DFT results

crystal  symmetry  case  method  remark  electron effective mass [m_e]  experiment
BaSrZnSeO6  F-43m  -  HSEsol  -  0.24  -
Sr3PbZr4Se12  Pm  -  DFT (r2SCAN)  -  0.60  -
scandium(III) sulfide  P-3m1  2D sheet, 1 ML  rMS-RPBEl  -  0.84  -
B4CO4  I-4  -  DFT (LDA)  -  0.55  -
ZrS2Br2  P-1  2D sheet, 1 ML  rev-vdW-DF2  -  2.65  -
ZrSSe  Pmn21  sheet, 1 layer  r²SCAN+D3(BJ)-ATM  -  0.69  -
stibnite antimony trisulfide  -  2D sheet, thickness of 2 layers  DFT (LDA)  -  0.25  -
Bi2Te3  R3m  -  HSE06+D3  -  0.11  Bi2Te3 (tetradymite, R-3m): electron mass 0.58 m_e (density-of-states)
Cs4TlCl5  I4  -  DFT (r2SCAN)  doubtful  0.90  -
CsH2I  Pmmn  -  mTASK  -  0.96  -
Pb2CdS3  Imm2  -  DFT-PBEsol  -  0.21  -
Sn2PtS6  C2/m  -  rev-vdW-DF2  -  0.44  -
SnGeS2Se2  P21/m  sheet, 2 layers  r²SCAN+rVV10  doubtful  0.32  -
SrPb2Br6  C2/m  -  rVV10  -  0.43  -
SrMgZnF6  P312  -  DFT (r2SCAN)  -  0.55  -
Ga4Al2AsSb5  C2  -  DFT (r2SCAN)  doubtful  0.06  -
PbSiGe3O9  P-6c2  -  DFT (r2SCAN)  -  0.80  -
K2PtSe2  C2/m  -  MS-PBEl  doubtful  0.52  -
In3Ga2P4Sb  Cm  -  DFT (r2SCAN)  -  0.07  -
KSeO4F  P-1  -  DFT (r2SCAN)  -  2.58  -
Hg2Zn8S2Te5Se3  C2  -  DFT (r2SCAN)  -  0.10  -
Y2CI2  P-3m1  sheet, 1 layer  r²SCAN+D3(BJ)  -  0.35  -
SrFeO6I  P312  -  r²SCAN+rVV10  not the ground state  1.16  -
BaCaZn4O6  C2/m  -  DFT (r2SCAN)  -  0.31  -
K3Na3AsP2H3  R3  -  mTASK  -  0.65  -
ZnSnSiO5  C2/c  -  LAK  -  0.35  -
Ba6Mg6AsP5H6  P31m  -  DFT (r2SCAN)  -  0.42  -
Sn3Si3N8  Imm2  -  DFT-PBEsol  -  0.26  -
In2SSe2  C2/m  2D sheet, 1 ML  HSE06+D3(BJ)  -  0.46  -
Li2Ba2ZrS5  C2/m  -  optB88-vdW  -  0.53  -
Cd3Hg2SeTe4  R3m  -  DFT (r2SCAN)  doubtful: the gap is so narrow that the bands may be inverted  0.03  -
Ba2As3P3  Cm  -  TPSS  -  0.36  -